PBE+SOC predicts that SiGe (P63/mmc, No. 194) (remark: doubtful) has an electronic density of states near the Fermi level (within about 0.2 eV) of 0.344 states/eV per atom and an average Fermi velocity of 11.64 10⁵ m/s.

DFT (PBE) predicts that TaNbAsP (P3m1, No. 156) (+3.6% shear strain between [11-20] and [0001]) has an electronic density of states near the Fermi level (within about 0.2 eV) of 0.196 states/eV per atom, an E_strain of 12.26 meV per atom and a τ_shear of 6.470 GPa.

LDA+SOC predicts that CuGeAl2Se5 (P3m1, No. 156) has an electronic density of states near the Fermi level (within about 0.2 eV) of 0.389 states/eV per atom.

DFT-LDA gives NiSi (Pmmn, No. 59) (+2.4% uniaxial strain along [010]) an electronic density of states near the Fermi level (within about 0.2 eV) of 0.262 states/eV per atom, an average Fermi velocity of 5.723 10⁵ m/s, an E_strain of 1.335 meV per atom and a uniaxial stress σ (positive in tension) of 1.891 GPa.

r2SCAN meta-GGA predicts that PtCo3Ge2Si2 (Pm, No. 6) (-1% uniaxial strain along [001]) has an electronic density of states near the Fermi level (within about 0.2 eV) of 0.384 states/eV per atom, an E_strain of 0.941 meV per atom and a uniaxial stress σ (positive in tension) of -2.040 GPa.

DFT (PBEsol) gives CoCu (P-6m2, No. 187) (-2.4% biaxial strain in the (11-20) plane, other dimensions held) an electronic density of states near the Fermi level (within about 0.2 eV) of 1.065 states/eV per atom, an average Fermi velocity of 3.038 10⁵ m/s, a near-EF spin polarization of -66.76 %, a highest spin magnetic moment among all atomic sites of 1.493 μ_B and an avg. in-plane stress (+ = tension) of -11.10 GPa.

DFT (PBE) gives Pb2TiTaO6 (P4/mmm, No. 123) (-0.8% uniaxial strain along [110]) an electronic density of states near the Fermi level (within about 0.2 eV) of 0.311 states/eV per atom, a near-EF spin polarization of 23.94 %, an E_strain of 0.395 meV per atom and a uniaxial stress σ (positive in tension) of -1.156 GPa.

revPBE gives Sn3Si5 (P3m1, No. 156) (on the lattice of Ge3Si5) an electronic density of states near the Fermi level (within about 0.2 eV) of 0.235 states/eV per atom.

RPBE gives TaNbN2 (P3m1, No. 156) an electronic density of states near the Fermi level (within about 0.2 eV) of 0.245 states/eV per atom and an average Fermi velocity of 3.306 10⁵ m/s.

r2SCAN meta-GGA predicts that Sr2TiNbO6 (P4/mmm, No. 123) (+0.8% biaxial strain in the (100) plane) has an electronic density of states near the Fermi level (within about 0.2 eV) of 0.222 states/eV per atom, an E_strain of 1.572 meV per atom and an avg. in-plane stress (+ = tension) of 2.763 GPa.

DFT (PBEsol) predicts that FeB-type HfSi (Pnma, No. 62) (-2% uniaxial strain along [100]) has an electronic density of states near the Fermi level (within about 0.2 eV) of 0.224 states/eV per atom, an E_strain of 4.088 meV per atom and a uniaxial stress σ (positive in tension) of -3.908 GPa.

PW91 gives Pb2CdSeTe2 (I4mm, No. 107) (+3% biaxial strain in the (001) plane) (remark: doubtful) an electronic density of states near the Fermi level (within about 0.2 eV) of 0.047 states/eV per atom.